[MS0] BaSrTe2 (space group P4/mmm, #123), (110) surface plane, 17.0 Å film: CBM depth below vacuum = 2.29 eV
[DFT (LDA)] WRu3Si2 (space group P4/mmm): ΔE_f = -0.49 eV/atom
[MACE-MPA-0 (machine-learned potential)] NiRuW2 (space group I4/mmm, #139): elastic stiffness constant C44 = 146.0 GPa, Poisson's ratio (Voigt–Reuss–Hill average) = 0.330, longitudinal wave speed c_L in a polycrystal = 5.571 km s⁻¹, aggregate shear-wave velocity V_S = 2.809 km s⁻¹, Debye temperature derived from elastic moduli = 387.5 K
[LC-ωPBE] SSe2TeZn4 (space group Pm, #6): calculated band gap = 6.64 eV
[DFT (r2SCAN)] FePt2W (space group P4/mmm, #123): cell volume per atom = 14.6 Å^3/atom
[HISS] Cu3F8Zn (space group Cm, #8) (remark: doubtful: the cell isn't fully relaxed): maximum spin magnetic moment on a single atom = 0.879 μB
[DFT-PBEsol] AsBaRh2Sn (space group I4mm, #107), Zn-for-As substitution, 1 in 5: substitution energy = 1.27 eV
[OFR2] Cr2Ni5Rh (space group I4/mmm, #139): net spin moment = 0.46 μB/atom
[TASK] Ba2N3V (space group Cmce, #64), Ge-for-N substitution (site 2 of 3), 1 in 12: net μ_spin per cell = 1 μB, maximum spin magnetic moment on a single atom = 0.348 μB
[hybrid DFT (HSE06)] MgO5Zn4 (space group Immm, #71), Cd-for-Zn substitution (site 1 of 2), 1 in 20: calculated maximum gap around the Fermi energy = 2.927 eV, calculated ε(lowest unoccupied) − ε(highest occupied) = 2.927 eV; vs expt.: Zn0.8Mg0.2O (alloy, wurtzite, P63mc): optical gap = 3.75 eV (film, 300 K, nominal composition, Mg fraction 0.1725 by EDX, Tauc plot of absorption)
[rVV10] BaH4O4P2 (space group Ccce, #68), neutral O vacancy, 44-atom cell, from the pure elements (remark: doubtful: the cell isn't fully relaxed): formation enthalpy = 4.27 eV
[LAK] Sc3AlN4 (space group P2/m), neutral N vacancy (site 6 of 6), 32-atom cell, from the pure elements (remark: doubtful: it includes the strain energy of another functional's geometry): formation enthalpy = 4.46 eV
[DFT (r2SCAN)] Mo4NiW (space group P-1, #2): compression modulus = 262 GPa
[DFT-PBEsol] Co3Si (space group P63/mmc, #194), Hf-for-Co substitution, 1 in 18: substitution energy = 0.24 eV
[BEEF-vdW] Li2Cu2TeO6 (space group C2/m), Cd substituting for Li, 1 in 8 (remark: doubtful: it includes the strain energy of another functional's geometry): substitution energy = 2.26 eV
[PET-OMat-S (machine-learned potential)] GeIn4S10Si (space group P1, #1): Hill shear modulus = 10.98 GPa, Young's modulus (Voigt–Reuss–Hill average) = 27.06 GPa, highest Γ-point phonon frequency of the simulation cell = 553.1 1/cm, formation energy referenced to the P1 phases of In2GeS5 and In2SiS5 = 0.090 meV per atom, Poisson's ratio (Voigt–Reuss–Hill average) = 0.233, longitudinal wave speed c_L in a polycrystal = 3.178 km s⁻¹
[DFT (r2SCAN)] B1 CdO, (001) surface plane, 11.8 Å film: surface formation energy = 0.76 J/m2; vs expt.: CdO (Fm-3m): mean surface energy = 0.5 J/m² (rough surface enthalpy from heat of dissolution of powder, heat of solution calorimetry)
[DFT (r2SCAN)] AlCu2InO4 (space group Pmma, #51), neutral In vacancy, 32-atom cell: mean radial shift ⟨Δr⟩ of the defect's first neighbours (negative if inward) = 0.084 Å, maximum displacement of a host atom from its unrelaxed position = 0.121 Å
[hybrid DFT (HSE06)] Ba2MgSr8 (space group C2/m, #12): mean density of states in a window of roughly ±0.4 eV centred on E_F = 1.168 states/eV per atom
[DFT (LDA)] WZ AsIn (remark: doubtful: it includes the strain energy of another functional's geometry): ΔE_f = -0.20 eV/atom; vs expt.: AsIn (ZnS type, F-43m): formation enthalpy = -57.7 kJ/mol (298 K)
[DFT-PBEsol] AlGeLaO5 (space group C2/c, #15), F-for-O substitution (3-fold site), 1 in 20: calculated maximum gap around the Fermi energy = 3.322 eV, calculated ε(lowest unoccupied) − ε(highest occupied) = 0.000 eV
[HSEsol] S3SeW2 (space group P21/m, #11): calculated direct gap E_g,dir = 1.899 eV
[hybrid DFT (HSE06)] Al2BGa2InP6 (space group Cm, #8): calculated band gap = 1.49 eV
[DFT (r2SCAN)] KBa4Bi3O (space group I4/mcm), neutral Ba vacancy (site 2 of 2), 36-atom cell: calculated maximum gap around the Fermi energy = 0.732 eV, calculated ε(lowest unoccupied) − ε(highest occupied) = 0.000 eV